DFT results

According to r2SCAN with half a core hole, an O atom (neighbours Ga at 1.83 Å (which has 4 O), Zn at 1.88 Å (4 O), Zn at 2.02 Å (4 O)) in melt-quenched amorphous InGaZnO4 (quench rate 3 K/ps) (sample 7, generated by quenching, no defect introduced, smeared by 1 eV, energy axis anchored to the peak position measured for ZnO) (remark: not checked against measurements; a learned potential made the glass) has an O K-edge σ_abs at peak 1 of 3 of 1.08 Mb, an oxygen K-edge photoabsorption cross section at peak 2 of 3 of 1.06 Mb and an O K-edge XAS peak height (absolute cross section, 3rd of 3 peaks) of 0.67 Mb.

At the LAK with a full core hole on r2SCAN geometries level, an O atom (neighbours Ga at 1.84 Å (which has 4 O), Ga at 1.94 Å (5 O), Zn at 2.03 Å (5 O), Zn at 2.15 Å (5 O)) in amorphous ternary oxide containing gallium and zinc in a mole ratio of 2 to 1 (sample 2, generated by quenching, no defect introduced, smeared by 1 eV, energy axis anchored to the peak position measured for ZnO) (remark: not checked against measurements; a learned potential made the glass) shows an O K-edge σ_abs at peak 1 of 3 of 1.16 Mb, an oxygen K-edge photoabsorption cross section at peak 2 of 3 of 0.85 Mb and an O K-edge XAS peak height (absolute cross section, 3rd of 3 peaks) of 0.68 Mb.

At the LAK with a full core hole on r2SCAN geometries level, an O atom (neighbours Ga at 1.88 Å (which has 5 O), Zn at 1.98 Å (4 O), In at 2.12 Å (6 O), Ga at 2.22 Å (5 O)) in a-In–Ga–Zn–O with cation ratio In:Ga:Zn = 3:2:1 (sample 4, generated by quenching, no defect introduced, smeared by 1 eV, energy axis anchored to the peak position measured for ZnO) (remark: not checked against measurements; a learned potential made the glass) shows an O K-edge σ_abs at peak 1 of 3 of 1.17 Mb, an oxygen K-edge photoabsorption cross section at peak 2 of 3 of 0.80 Mb and an O K-edge XAS peak height (absolute cross section, 3rd of 3 peaks) of 0.52 Mb.

At the r2SCAN with a full core hole level, an O atom (neighbours Zn at 1.90 Å (which has 4 O), Zn at 1.92 Å (4 O), Zn at 2.00 Å (3 O), Zn at 2.00 Å (4 O); 2.61 Å from the defect) at an O vacancy (charge 0; the missing O was bonded to 4 Zn; nearest metals Zn at 1.6 Å, Zn at 1.7 Å, Zn at 1.8 Å, Zn at 2.5 Å and In at 3.0 Å) in amorphous ternary oxide containing indium and zinc in a mole ratio of 1 to 5 (convolved with a 1 eV broadening function, energies calibrated on the observed peak of ZnO) (remark: not checked against measurements; a learned potential made the glass; it may ionize in a larger cell) shows an O K-edge σ_abs at peak 1 of 3 of 0.88 Mb, an oxygen K-edge photoabsorption cross section at peak 2 of 3 of 1.10 Mb and an O K-edge XAS peak height (absolute cross section, 3rd of 3 peaks) of 0.37 Mb.

According to r2SCAN with a full core hole, an O atom (neighbours Zn at 1.87 Å (which has 3 O), In at 2.17 Å (6 O), In at 2.20 Å (5 O), In at 2.25 Å (5 O); 2.56 Å from the defect) at an O vacancy (charge +2; the missing O was bonded to 2 In, 1 Ga and 1 Zn; nearest metals In at 2.4 Å, In at 2.5 Å, Zn at 2.6 Å, Ga at 2.8 Å and Zn at 2.9 Å) in amorphous In-Ga-Zn oxide (In:Ga:Zn = 2:1:3) (1 eV broadening, energy scale calibrated to ZnO's measured peak) (remark: not checked against measurements; a learned potential made the glass) has an O K-edge σ_abs at peak 1 of 3 of 1.37 Mb, an oxygen K-edge photoabsorption cross section at peak 2 of 3 of 0.63 Mb and an O K-edge XAS peak height (absolute cross section, 3rd of 3 peaks) of 0.54 Mb.

At the LAK with a full core hole on r2SCAN geometries level, an O atom (neighbours Ga at 1.82 Å (which has 4 O), Ga at 1.94 Å (5 O), Ga at 1.96 Å (5 O); 2.17 Å from the defect) at an O vacancy (charge +2; the missing O was bonded to 2 In and 1 Ga; nearest metals Ga at 2.1 Å, In at 2.2 Å, In at 2.4 Å, Ga at 2.9 Å and Ga at 3.4 Å) in amorphous ternary oxide containing indium and gallium in a mole ratio of 1 to 2 (convolved with a 1 eV broadening function, energies calibrated on the observed peak of ZnO) (remark: not checked against measurements; a learned potential made the glass) shows an O K-edge σ_abs at peak 1 of 3 of 1.31 Mb, an oxygen K-edge photoabsorption cross section at peak 2 of 3 of 0.55 Mb and an O K-edge XAS peak height (absolute cross section, 3rd of 3 peaks) of 0.42 Mb.

At the r2SCAN with a full core hole level, an O atom (neighbours Ga at 1.83 Å (which has 4 O), Ga at 1.89 Å (4 O), In at 2.25 Å (6 O)) in a-In–Ga–Zn–O with cation ratio In:Ga:Zn = 1:3:6 (sample 5, generated by quenching, no defect introduced, smeared by 1 eV, energy axis anchored to the peak position measured for ZnO) (remark: not checked against measurements; a learned potential made the glass) shows an O K-edge σ_abs at peak 1 of 2 of 1.19 Mb and an oxygen K-edge photoabsorption cross section at peak 2 of 2 of 0.37 Mb.

At the r2SCAN with a full core hole level, an O atom (neighbours In at 2.12 Å (which has 6 O), In at 2.15 Å (6 O), In at 2.21 Å (6 O)) in In2O3 with an amorphous structure (sample 5, generated by quenching, no defect introduced, smeared by 1 eV, energy axis anchored to the peak position measured for ZnO) (remark: not checked against measurements; a learned potential made the glass) shows an O K-edge σ_abs at peak 1 of 2 of 1.28 Mb and an oxygen K-edge photoabsorption cross section at peak 2 of 2 of 0.70 Mb.

According to r2SCAN with half a core hole, the mean spectrum of 8 random O atoms in a-In–Ga–Zn–O with cation ratio In:Ga:Zn = 2:1:1 (sample 7, generated by quenching, no defect introduced, smeared by 1 eV, energy axis anchored to the peak position measured for ZnO) (remark: not checked against measurements; a learned potential made the glass) has a X-ray absorption cross section at the single peak of the oxygen K edge of 0.98 Mb.

At the LAK with a full core hole on r2SCAN geometries level, an O atom (neighbours Ga at 1.85 Å (which has 4 O), Ga at 1.92 Å (4 O), Ga at 1.99 Å (4 O); 2.22 Å from the defect) at an O vacancy (charge +2; the missing O was bonded to 4 Ga; nearest metals Ga at 1.9 Å, Ga at 2.1 Å, Ga at 2.2 Å, Ga at 2.4 Å and Ga at 3.6 Å) in amorphous ternary oxide containing gallium and zinc in a mole ratio of 5 to 1 (convolved with a 1 eV broadening function, energies calibrated on the observed peak of ZnO) (remark: not checked against measurements; a learned potential made the glass) shows an O K-edge σ_abs at peak 1 of 2 of 1.38 Mb and an oxygen K-edge photoabsorption cross section at peak 2 of 2 of 0.80 Mb.

According to r2SCAN with a full core hole, an O atom (neighbours Ga at 1.88 Å (which has 4 O), Zn at 2.00 Å (4 O), Zn at 2.06 Å (4 O), In at 2.37 Å (7 O)) in a-In–Ga–Zn–O with cation ratio In:Ga:Zn = 1:2:1 (sample 5, generated by quenching, no defect introduced, smeared by 1 eV, energy axis anchored to the peak position measured for ZnO) (remark: not checked against measurements; a learned potential made the glass) has an O K-edge σ_abs at peak 1 of 3 of 1.12 Mb, an oxygen K-edge photoabsorption cross section at peak 2 of 3 of 1.17 Mb and an O K-edge XAS peak height (absolute cross section, 3rd of 3 peaks) of 0.40 Mb.

At the r2SCAN with half a core hole level, an O atom (of a hydroxyl; neighbours Ga at 2.05 Å (which has 6 O), In at 2.26 Å (5 O), In at 2.34 Å (6 O); H at 0.991 Å; 0.99 Å from the defect) at interstitial H (charge +1; as a hydroxyl; nearest metals Ga at 2.7 Å, In at 2.7 Å, In at 2.8 Å, In at 2.9 Å and In at 3.0 Å) in a-In–Ga–Zn–O with cation ratio In:Ga:Zn = 4:1:1 (convolved with a 1 eV broadening function, energies calibrated on the observed peak of ZnO) (remark: not checked against measurements; a learned potential made the glass; includes a lasting rearrangement of the glass) shows an O K-edge σ_abs at peak 1 of 4 of 0.73 Mb, an oxygen K-edge photoabsorption cross section at peak 2 of 4 of 0.89 Mb, an O K-edge XAS peak height (absolute cross section, 3rd of 4 peaks) of 1.10 Mb and a peak absorption cross section σ_peak at the oxygen K edge (4th peak out of 4) of 1.17 Mb.

At the LAK with a full core hole on r2SCAN geometries level, an O atom (neighbours Ga at 1.81 Å (which has 4 O), Zn at 2.01 Å (3 O), In at 2.43 Å (6 O), In at 2.51 Å (6 O); 3.15 Å from the defect) at an O vacancy (charge 0; the missing O was bonded to 3 In and 1 Zn; nearest metals In at 1.7 Å, Zn at 1.8 Å, In at 2.1 Å, In at 2.6 Å and Zn at 3.5 Å) in amorphous In-Ga-Zn oxide (In:Ga:Zn = 2:1:2) (1 eV broadening, energy scale calibrated to ZnO's measured peak) (remark: not checked against measurements; a learned potential made the glass) shows an O K-edge σ_abs at peak 1 of 2 of 1.04 Mb and an oxygen K-edge photoabsorption cross section at peak 2 of 2 of 0.62 Mb.

At the r2SCAN with half a core hole level, an O atom (of a hydroxyl; neighbours Zn at 2.10 Å (which has 5 O), In at 2.16 Å (6 O), In at 2.23 Å (5 O); H at 0.977 Å; 0.98 Å from the defect) at interstitial H (charge +1; as a hydroxyl; nearest metals Zn at 2.4 Å, Zn at 2.5 Å, Zn at 2.5 Å, In at 2.6 Å and In at 2.7 Å) in a-In–Ga–Zn–O with cation ratio In:Ga:Zn = 5:1:3 (convolved with a 1 eV broadening function, energies calibrated on the observed peak of ZnO) (remark: not checked against measurements; a learned potential made the glass; the structure isn't a minimum in HSE06; includes a lasting rearrangement of the glass) shows an O K-edge σ_abs at peak 1 of 3 of 0.94 Mb, an oxygen K-edge photoabsorption cross section at peak 2 of 3 of 1.07 Mb and an O K-edge XAS peak height (absolute cross section, 3rd of 3 peaks) of 0.98 Mb.

According to r2SCAN with half a core hole, an O atom (neighbours Zn at 1.89 Å (which has 4 O), Zn at 1.90 Å (4 O), In at 2.19 Å (5 O); 3.12 Å from the defect) at an O vacancy (charge 0; the missing O was bonded to 2 In and 2 Zn; nearest metals Zn at 1.5 Å, Zn at 1.6 Å, In at 2.3 Å, In at 2.6 Å and Zn at 2.9 Å) in amorphous ternary oxide containing indium and zinc in a mole ratio of 1 to 2 (convolved with a 1 eV broadening function, energies calibrated on the observed peak of ZnO) (remark: not checked against measurements; a learned potential made the glass) has an O K-edge σ_abs at peak 1 of 3 of 0.99 Mb, an oxygen K-edge photoabsorption cross section at peak 2 of 3 of 0.74 Mb and an O K-edge XAS peak height (absolute cross section, 3rd of 3 peaks) of 0.60 Mb.

According to r2SCAN with half a core hole, an O atom (neighbours Ga at 1.86 Å (which has 4 O), Ga at 1.87 Å (4 O), Zn at 1.99 Å (4 O)) in amorphous Ga-Zn oxide (Ga:Zn = 1:1) (defect-free, quenched sample 8, rearranged to a lower form, 1 eV broadening, energy scale calibrated to ZnO's measured peak) (remark: not checked against measurements; a learned potential made the glass) has an O K-edge σ_abs at peak 1 of 3 of 0.98 Mb, an oxygen K-edge photoabsorption cross section at peak 2 of 3 of 1.32 Mb and an O K-edge XAS peak height (absolute cross section, 3rd of 3 peaks) of 0.55 Mb.

According to r2SCAN with a full core hole, an O atom (neighbours Zn at 2.05 Å (which has 4 O), In at 2.12 Å (6 O), In at 2.15 Å (5 O), In at 2.31 Å (7 O)) in amorphous In-Zn oxide (In:Zn = 1:1) (defect-free, quenched sample 7, 1 eV broadening, energy scale calibrated to ZnO's measured peak) (remark: not checked against measurements; a learned potential made the glass) has an O K-edge σ_abs at peak 1 of 3 of 0.94 Mb, an oxygen K-edge photoabsorption cross section at peak 2 of 3 of 0.77 Mb and an O K-edge XAS peak height (absolute cross section, 3rd of 3 peaks) of 0.36 Mb.

At the LAK with a full core hole on r2SCAN geometries level, an O atom (neighbours Ga at 1.81 Å (which has 4 O), Ga at 1.89 Å (5 O), Ga at 2.19 Å (5 O)) in Ga2O3 with an amorphous structure (sample 6, generated by quenching, no defect introduced, smeared by 1 eV, energy axis anchored to the peak position measured for ZnO) (remark: not checked against measurements; a learned potential made the glass) shows an O K-edge σ_abs at peak 1 of 3 of 0.91 Mb, an oxygen K-edge photoabsorption cross section at peak 2 of 3 of 0.69 Mb and an O K-edge XAS peak height (absolute cross section, 3rd of 3 peaks) of 0.76 Mb.

At the LAK with a full core hole on r2SCAN geometries level, an O atom (neighbours In at 2.07 Å (which has 6 O), In at 2.07 Å (6 O), In at 2.15 Å (6 O)) in amorphous ternary oxide containing indium and zinc in a mole ratio of 5 to 1 (sample 2, generated by quenching, no defect introduced, smeared by 1 eV, energy axis anchored to the peak position measured for ZnO) (remark: not checked against measurements; a learned potential made the glass) shows an O K-edge σ_abs at peak 1 of 4 of 1.20 Mb, an oxygen K-edge photoabsorption cross section at peak 2 of 4 of 0.62 Mb, an O K-edge XAS peak height (absolute cross section, 3rd of 4 peaks) of 0.50 Mb and a peak absorption cross section σ_peak at the oxygen K edge (4th peak out of 4) of 0.38 Mb.

At the r2SCAN with half a core hole level, an O atom (neighbours Ga at 1.84 Å (which has 5 O), Ga at 2.09 Å (6 O), In at 2.20 Å (5 O), Ga at 2.25 Å (4 O); 2.43 Å from the defect) at an O vacancy (charge 0; the missing O was bonded to 3 Ga; nearest metals Ga at 1.5 Å, Ga at 1.7 Å, Ga at 2.3 Å, Ga at 3.1 Å and Zn at 3.1 Å) in amorphous In-Ga-Zn oxide (In:Ga:Zn = 1:4:1) (1 eV broadening, energy scale calibrated to ZnO's measured peak) (remark: not checked against measurements; a learned potential made the glass) shows an O K-edge σ_abs at peak 1 of 3 of 0.88 Mb, an oxygen K-edge photoabsorption cross section at peak 2 of 3 of 0.94 Mb and an O K-edge XAS peak height (absolute cross section, 3rd of 3 peaks) of 1.22 Mb.

At the r2SCAN with a full core hole level, an O atom (neighbours Zn at 1.95 Å (which has 4 O), Zn at 1.97 Å (4 O), Zn at 1.97 Å (4 O), Zn at 2.00 Å (4 O)) in amorphous ternary oxide containing gallium and zinc in a mole ratio of 1 to 5 (sample 2, generated by quenching, no defect introduced, smeared by 1 eV, energy axis anchored to the peak position measured for ZnO) (remark: not checked against measurements; a learned potential made the glass) shows an O K-edge σ_abs at peak 1 of 2 of 1.35 Mb and an oxygen K-edge photoabsorption cross section at peak 2 of 2 of 0.45 Mb.

According to r2SCAN with half a core hole, an O atom (neighbours Ga at 1.83 Å (which has 4 O), Ga at 2.01 Å (6 O), In at 2.11 Å (5 O)) in amorphous ternary oxide containing indium and gallium in a mole ratio of 1 to 1 (sample 5, generated by quenching, no defect introduced, smeared by 1 eV, energy axis anchored to the peak position measured for ZnO) (remark: not checked against measurements; a learned potential made the glass) has an O K-edge σ_abs at peak 1 of 4 of 0.92 Mb, an oxygen K-edge photoabsorption cross section at peak 2 of 4 of 0.93 Mb, an O K-edge XAS peak height (absolute cross section, 3rd of 4 peaks) of 0.96 Mb and a peak absorption cross section σ_peak at the oxygen K edge (4th peak out of 4) of 0.70 Mb.

According to r2SCAN with a full core hole, an O atom (neighbours Ga at 1.87 Å (which has 4 O), Zn at 2.00 Å (4 O), Zn at 2.07 Å (4 O), Zn at 2.15 Å (4 O); 3.15 Å from the defect) at an O vacancy (charge +2; the missing O was bonded to 1 In, 1 Ga and 2 Zn; nearest metals Zn at 2.6 Å, In at 2.6 Å, Ga at 2.7 Å, Zn at 2.8 Å and Ga at 3.2 Å) in amorphous In-Ga-Zn oxide (In:Ga:Zn = 1:1:4) (1 eV broadening, energy scale calibrated to ZnO's measured peak) (remark: not checked against measurements; a learned potential made the glass) has an O K-edge σ_abs at peak 1 of 3 of 1.25 Mb, an oxygen K-edge photoabsorption cross section at peak 2 of 3 of 0.98 Mb and an O K-edge XAS peak height (absolute cross section, 3rd of 3 peaks) of 0.43 Mb.

According to r2SCAN with half a core hole, an O atom (neighbours Zn at 2.05 Å (which has 4 O), Zn at 2.08 Å (4 O), In at 2.10 Å (5 O), In at 2.16 Å (4 O); 2.46 Å from the defect) at an O vacancy (charge +2; the missing O was bonded to 3 In and 1 Zn; nearest metals In at 2.5 Å, In at 2.6 Å, Zn at 2.7 Å, In at 2.9 Å and In at 3.4 Å) in a-In–Ga–Zn–O with cation ratio In:Ga:Zn = 3:1:1 (convolved with a 1 eV broadening function, energies calibrated on the observed peak of ZnO) (remark: not checked against measurements; a learned potential made the glass) has an O K-edge σ_abs at peak 1 of 3 of 1.29 Mb, an oxygen K-edge photoabsorption cross section at peak 2 of 3 of 0.96 Mb and an O K-edge XAS peak height (absolute cross section, 3rd of 3 peaks) of 0.63 Mb.